{"compound": "SnPb3MgS5", "space_group": "R3m", "system": "uniaxial strain ε = -3.6% along [0001]", "method": "PBE0-1/3", "theoretical smallest direct gap [eV]": 1.490, "energy relative to the unstrained cell [meV/atom]": 6.749, "uniaxial stress, positive in tension [GPa]": -2.386}